formula  case  functional  shortest adsorbate-surface Al(ads)···C(surf) contact (non-bonded) [angstrom]
AlMe2(OiPr) adsorbed on Si(111), with one CH3 on each top Si atom  coverage 0.87 per nm², intact  r2SCAN+rVV10  3.01